Calculated properties

At the DFT-r2SCAN level, Cu substituting for Ge in ZnGeO3 (Pnma) (1 in 8) shows a net spin moment of the cell of 1 μB and a largest spin moment on one atom of 0.551 μB.

At the DFT-PBEsol level, a neutral Ga vacancy defect (Vac_{Ga}) (site 1 of 3) in In4Ga3Sb7 (Cm) (42-atom simulation cell) (remark: doubtful: the moment doesn't fit the electron count, so bands are partly filled on this k-mesh) shows a net spin moment of the cell of 0.588 μB and a largest spin moment on one atom of 0.060 μB.

At the DFT (LDA) level, In substituting for Mn (next to 4 Br and 2 S) in MnBiS2Br (C2/m) (1 in 6) (remark: not the ground state) shows a net spin moment of the cell of 24 μB and a largest spin moment on one atom of 4.239 μB.

At the DFT (LDA) level, a neutral Pt vacancy defect (Vac_{Pt}) in RbKPtTe2 (Imm2) (40-atom simulation cell) (remark: doubtful: the moment doesn't fit the electron count, so bands are partly filled on this k-mesh) shows a net spin moment of the cell of 1.762 μB and a largest spin moment on one atom of 0.176 μB.

At the MS1 level, a neutral Nb vacancy defect (Vac_{Nb}) in Ba2NbN3 (C2/c) (24-atom simulation cell) shows a net spin moment of the cell of 4.994 μB and a largest spin moment on one atom of 1.078 μB.

According to DFT-r2SCAN, Cu substituting for Ca in Sr4CaO5 (I4/m) (1 in 4) has a net spin moment of the cell of 1 μB and a largest spin moment on one atom of 0.609 μB.

According to DFT-PBEsol, Co substituting for Ni in Na2NiO2 (Cmc21) (1 in 6) has a net spin moment of the cell of 1 μB and a largest spin moment on one atom of 0.791 μB.

At the DFT-r2SCAN level, a neutral In vacancy defect (Vac_{In}) (next to 1 N) in In3GaN2As2 (Cm) (48-atom simulation cell) (remark: doubtful) shows a net spin moment of the cell of 0.250 μB and a largest spin moment on one atom of 0.106 μB.

At the BLYP level, Mn substituting for Lu in M-type LuTaO4 (C2/c) (1 in 4) shows a net spin moment of the cell of 4 μB and a largest spin moment on one atom of 3.635 μB.

At the DFT-r2SCAN level, Ta replacing Zr (Ta_{Zr}) in BaZrO3 (Imma) (substitution level 1/8) (remark: doubtful) shows a net spin moment of the cell of 0.258 μB and a largest spin moment on one atom of 0.040 μB.

At the DFT-r2SCAN level, In replacing Si (In_{Si}) in Mg2SiO4 (P-3m1) (substitution level 1/6) shows a net spin moment of the cell of 1 μB and a largest spin moment on one atom of 0.208 μB.

According to r2SCAN+D3(BJ), S replacing Cl (S_{Cl}) in ReCl2Br2 (Immm) (substitution level 1/12) has a net spin moment of the cell of 1 μB and a largest spin moment on one atom of 1.198 μB.

At the rMS-RPBEl level, a neutral O vacancy (next to 1 Al, 1 Mn and 1 W) in Al2MnWO8 (Cmmm) (48-atom cell) shows a net spin moment of the cell of 12 μB and a largest spin moment on one atom of 3.527 μB.

At the DFT-r2SCAN level, a neutral B vacancy defect (Vac_{B}) (site 1 of 3) in Ga2Al2B3P7 (Cm) (42-atom simulation cell) (remark: doubtful: the moment doesn't fit the electron count, so bands are partly filled on this k-mesh) shows a net spin moment of the cell of 1.373 μB and a largest spin moment on one atom of 0.210 μB.

According to DFT-r2SCAN, N substituting for O (4-fold site) in KLaTi2O6 (C2/m) (1 in 18) has a net spin moment of the cell of 1 μB and a largest spin moment on one atom of 0.699 μB.

At the r2SCAN+D3(BJ) level, a neutral Li interstitial in LiH2SeI (Pmma) (40-atom cell) shows a net spin moment of the cell of 1 μB and a largest spin moment on one atom of 0.173 μB.

According to DFT-HSE06, Au substituting for Si in zinc-blende SiGe (F-43m) (12.5% Au) (remark: doubtful) has a net spin moment of the cell of 0.250 μB and a largest spin moment on one atom of 0.034 μB.

At the DFT-r2SCAN level, a neutral Ga vacancy defect (Vac_{Ga}) in InGa2Al2N5 (Imm2) (30-atom simulation cell) shows a net spin moment of the cell of 3 μB and a largest spin moment on one atom of 0.589 μB.

According to DFT-PBEsol, Ce substituting for Sc in thortveitite-type Sc2Ge2O7 (C2/m) (1 in 6) has a net spin moment of the cell of 1 μB and a largest spin moment on one atom of 0.898 μB.

At the DFT-HSE06 level, a neutral O vacancy defect (Vac_{O}) (2-fold site) in RbNaTa2O6 (P4/mmm) (30-atom simulation cell) (remark: doubtful) shows a net spin moment of the cell of 0.500 μB and a largest spin moment on one atom of 0.087 μB.

According to DFT-PBEsol, Li replacing Ni (Li_{Ni}) (site 1 of 2) in Ni3Au (I4/mmm) (doped with 4.17% lithium) (remark: doubtful: the k-mesh, or the interpolation on it, may be too coarse) has a net spin moment of the cell of 12.15 μB.

According to MS-B86bl, Ga replacing Zn (Ga_{Zn}) in BeZnS2 (I-42d) (substitution level 1/8) (remark: doubtful) has a net spin moment of the cell of 0.111 μB and a largest spin moment on one atom of 0.037 μB.

At the DFT-r2SCAN level, Ga replacing W (Ga_{W}) in ZnWO4 (P2/c) (substitution level 1/4) shows a net spin moment of the cell of 3 μB and a largest spin moment on one atom of 0.835 μB.

According to DFT-PBEsol, a neutral Sb vacancy defect (Vac_{Sb}) (site 6 of 7) in GaAl6Sb7 (R3m) (42-atom simulation cell) (remark: doubtful) has a net spin moment of the cell of 0.308 μB and a largest spin moment on one atom of 0.038 μB.